Computed values

gaseous tetraisopropoxohafnium (Hf(OiPr)4), Hf atom (bonded to 4 O), isolated molecule; HSE06 ΔSCF on r2SCAN+rVV10 geometries (remark: its lab check passed, but lacked some of these elements; less sure for a transition metal in a compound); XPS chemical shift of Hf 4f7/2 vs. Hf bonded to 4 Cl in HfCl4(g) -3.04 eV
gas-phase reaction MoCp(allyl)(CO)2 + NH3 → MoCp(NH2)(CO)2 + propene; r2SCAN-D4//PBE0-D3(BJ) (remark: not checked against measurements); reaction enthalpy change, ΔH_rxn (298 K) 63.1 kJ mol⁻¹
dried amorphous SiO2 with 1.4 × 10¹⁴ free OH/cm² and strained, exposed surface Si, tricarbonyl(trimethylenemethane)ruthenium adsorbed on a full inhibitor layer of aniline (bound by aniline → C6H6N* + H*; 1.4 per nm²), less one molecule per cell,, in-plane cell area 1.45 nm²; transition-state theory on optB88-vdW//r2SCAN+rVV10 (remark: not checked against measurements; one patch of a glass that a learned potential made; the slab has a lower form; with estimated vibrations); Arrhenius activation energy for molecular desorption (250 °C) 0.73 eV; log10 of the first-order rate constant for molecular desorption in s⁻¹ at 150 °C 8.9; log10 of the first-order rate constant for molecular desorption in s⁻¹ at 250 °C 10.6; log10 of the first-order rate constant for molecular desorption in s⁻¹ at 350 °C 11.7
Co–W pair (neutral atoms, isolated), interaction energy as a fraction of the bare internuclear repulsion, lowest state identified; scalar-relativistic r2SCAN (remark: not checked against measurements; r2SCAN's free Co atom has a configuration that isn't the lowest in CCSD(T); lacks spin-orbit coupling, which matters here); Coulomb screening function at an internuclear distance of 1 Å 0.00447; Coulomb screening function at an internuclear distance of 1.1 Å 0.00286; Coulomb screening function at an internuclear distance of 1.2 Å 0.00178; Coulomb screening function at an internuclear distance of 1.3 Å 0.00107; Coulomb screening function at an internuclear distance of 1.4 Å 0.000601; Coulomb screening function at an internuclear distance of 1.5 Å 0.000304
free-standing (110) slab of polar orthorhombic (Pca21) Hf0.5Zr0.5O2 with 3 cation layers, Ps along c, interleaved Hf and Zr atomic layers, nothing adsorbed; r2SCAN+rVV10 (remark: this method missed its lab check; it may have no barrier to the lower form; only metastable); (d_1,2 − d_bulk)/d_bulk for cation planes numbered from the face with higher E_vac -3.0 %; (d_2,3 − d_bulk)/d_bulk for cation planes numbered from the face with higher E_vac -11.0 %
Pb substituting for Cu at the Σ5 (310)[001] symmetric tilt grain boundary in fcc Cu, one Pb atom per 0.20 nm² of boundary, pulled along its normal at 0 K with the lateral lattice held, 40-site bicrystal 3.6 Å across at its narrowest with boundaries 12 Å apart, strain counted from the clean bicrystal's length, tension positive; r2SCAN meta-GGA; normal traction at 0% strain -7.3 GPa; normal traction at 3% strain -1.7 GPa; normal traction at 6% strain 3.0 GPa; normal traction at 9% strain 6.6 GPa; normal traction at 12% strain 9.2 GPa; normal traction at 15% strain 11.0 GPa
α-Al2O3, complex formed by a Ge substitutional on Al and an interstitial H atom (Ge_Al–H_i), charge -2, C3 symmetry, atom: the defect's H, with 1 Ge and 1 Al as neighbours; r2SCAN meta-GGA; bond angle θ(Ge-H-Al) 180 °
gaseous RuH(PF3)4, name: hydridotetrakis(trifluorophosphine)ruthenium; ωB97X-D3(BJ); ∠(P–Ru–P)_max 154 °
I abstraction from SiI3N(C(CH3)(NCH3))(CH3)* by the Si-terminated IrSi(011) surface (lattice constants b < a < c) to give SiI2N(C(CH3)(NCH3))(CH3)* and I*; harmonic transition-state theory on RPBE//rev-vdW-DF2; log10 of the reverse rate constant in s⁻¹ at 300 °C, per site at unit coverages -8.2; log₁₀ of the surface reaction probability per collision from the gas phase at 300 °C -12.8
Pt [Fm-3m], free-standing [110] nanowire (d = 0.64 nm), 6 atoms per unit cell; DFT (PBEsol); average change in bond distances from the unrelaxed bulk cut to the optimized geometry -1.9 %; maximum internuclear distance across the wire 5.4 Å
an isolated pair of neutral Kr and Pd atoms, lowest electronic state found, relative to the separate atoms; scalar-relativistic PBE0 (remark: not checked against measurements); interaction energy at a separation of 0.3 Å 10025.5 eV; interaction energy at a separation of 0.35 Å 6763.8 eV; interaction energy at a separation of 0.4 Å 4800.9 eV; interaction energy at a separation of 0.45 Å 3394.0 eV; interaction energy at a separation of 0.5 Å 2427.6 eV; interaction energy at a separation of 0.6 Å 1349.8 eV
sinoite (N2OSi2), interstitial Mg atom (Mg_i); r2SCAN with HSE06 band edges (remark: a lower state may be missing; the carriers may be the host's own; an unsure finite-size correction; the host's gap may be too narrow; the carriers probably lie mostly on the host's atoms); (2+/0) CTL above the VBM 4.32 eV; (2+/0) CTL below the CBM 2.30 eV